Simulation summary

orthorhombic ZnBeO<sub>2</sub>(100) (Pna2<sub>1</sub>) by r2SCAN → ionization energy 6.43 eV
monoclinic Sr<sub>2</sub>CaWO<sub>6</sub> by r2SCAN → formation energy -3.06 eV atom⁻¹
orthorhombic BiAsS<sub>3</sub>(610) (Pnma) by r2SCAN → γ<sub>surf</sub> 0.17 J/m^2
rhombohedral ordered CdSe<sub>0.2</sub>S<sub>0.8</sub> (R3m) by r²SCAN+rVV10 → calculated density 4.98 g/cm^3, decomposition energy ΔE<sub>d</sub> (compound minus competing phases) 7 meV atom⁻¹, E<sub>coh</sub> per atom 2.93 eV atom⁻¹
tetragonal CuCd<sub>2</sub>GaS<sub>4</sub> (I-42m) by HSE06 → theoretical energy gap 1.90 eV
chalcopyrite MgSiAs2 (I-42d), carriers: electrons by HSE06 → minimum eigenvalue of the electron effective mass tensor at the HSE06 level 0.33 m_0, HSE06 electron effective mass along the heaviest direction 0.40 m_0, assured HSE06 electron DOS effective mass 0.34 m_0, HSE06 Fermi surface complexity factor for electrons 1, assured electron Fermi-surface complexity factor N<sub>v</sub>*K* at the HSE06 level 1, min[E<sub>CB2</sub>(k) − E<sub>CB1</sub>(k)] for k near the CBM (HSE06) 0.64 eV
orthorhombic Pd<sub>2</sub>In (Pnma), neutral palladium monovacancy, Pd-rich growth conditions by PBEsol → E<sub>f</sub> 1.10 eV
tetragonal calcium tungsten oxide (I4<sub>1</sub>/a) by HSE06 (on a learned potential's structures, which DFT didn't relax again where its forces were small, with any size correction from that potential's own relaxations, and in HSE06's lattice) → lowest barrier to long-range interstitial Cu migration with the HSE06 hybrid functional 1.012 eV
HfSeS (P3m1) by HSE06+D3 → theoretical energy gap 1.27 eV
Ag3AsSe3 (R3c), (01-12) surface by r2SCAN → γ<sub>surf</sub> 0.17 J/m^2
orthorhombic Mg<sub>2</sub>PN<sub>3</sub> (Cmc2<sub>1</sub>) by r2SCAN → m<sub>e</sub>* 0.41 m_0
monoclinic AlGe (P2<sub>1</sub>/c) by r2SCAN → formation energy 0.04 eV atom⁻¹